Computed values

CaV$_3$O$_6$(110) slab (Immm)
functional: the study of adsorption in HSE06 (starting from r2SCAN's structures)
HSE06-calculated hydrogen adsorption energy ΔE_H: 0.87 eV

CaNiPd3O8 (R-3m), (0001) surface
functional: the study of adsorption in HSE06 (starting from r2SCAN's structures)
HSE06-calculated hydrogen adsorption energy ΔE_H: -1.01 eV

B2 RuAl(110) slab (Pm-3m)
functional: the study of adsorption in HSE06 (starting from r2SCAN's structures)
HSE06-calculated hydrogen adsorption energy ΔE_H: -0.96 eV
CO adsorption energy (HSE06): -2.358 eV
HSE06 adsorption energy difference E$_{ads}$(H) − E$_{ads}$(CO): 1.40 eV

GaAlTe$_3$(010) slab (Cc)
functional: the study of adsorption in HSE06 (starting from r2SCAN+rVV10's structures)
HSE06-calculated hydrogen adsorption energy ΔE_H: 0.54 eV

ordered Mg$_{0.5}$Zn$_{0.5}$O(11-20) slab (P3m1)
functional: the study of adsorption in HSE06 (starting from r2SCAN's structures)
remark: at this coverage
HSE06-calculated hydrogen adsorption energy ΔE_H: 0.73 eV

Tb$_3$ThN$_4$(201) slab (Cmmm)
functional: the study of adsorption in HSE06 (starting from r2SCAN's structures)
HSE06-calculated hydrogen adsorption energy ΔE_H: -0.27 eV

YCuAs$_2$(102) slab (P4/nmm)
functional: the study of adsorption in HSE06 (starting from r2SCAN's structures)
HSE06-calculated hydrogen adsorption energy ΔE_H: -0.26 eV

ZrReSi (P-62m), (10-10) surface
functional: the study of adsorption in HSE06 (starting from r2SCAN's structures)
HSE06-calculated hydrogen adsorption energy ΔE_H: -1.323 eV

Ta$_3$Al$_2$Si$_4$(001) slab (C2)
functional: the study of adsorption in HSE06 (starting from r2SCAN's structures)
HSE06-calculated hydrogen adsorption energy ΔE_H: -0.746 eV

In3PTe3 (Pmn21), (110) surface
functional: the study of adsorption in HSE06 (starting from r2SCAN+rVV10's structures)
HSE06-calculated hydrogen adsorption energy ΔE_H: 0.34 eV

cubic perovskite BaNbO$_3$(100) slab
functional: the study of adsorption in HSE06 (starting from r2SCAN's structures)
HSE06-calculated hydrogen adsorption energy ΔE_H: -0.18 eV

AgCuSnTe$_3$(001) slab (P2$_1$/m)
functional: the study of adsorption in HSE06 (starting from r2SCAN+rVV10's structures)
HSE06-calculated hydrogen adsorption energy ΔE_H: 0.013 eV
CO adsorption energy (HSE06): -0.07 eV
HSE06 adsorption energy difference E$_{ads}$(H) − E$_{ads}$(CO): 0.09 eV

YCu4Ge2 (P42/mnm), (211) surface
functional: the study of adsorption in HSE06 (starting from r2SCAN's structures)
HSE06-calculated hydrogen adsorption energy ΔE_H: -0.395 eV
CO adsorption energy (HSE06): -0.67 eV
HSE06 adsorption energy difference E$_{ads}$(H) − E$_{ads}$(CO): 0.28 eV

ErRhP(101) slab (Pnma)
functional: the study of adsorption in HSE06 (starting from r2SCAN's structures)
HSE06-calculated hydrogen adsorption energy ΔE_H: -0.67 eV
CO adsorption energy (HSE06): -1.509 eV
HSE06 adsorption energy difference E$_{ads}$(H) − E$_{ads}$(CO): 0.84 eV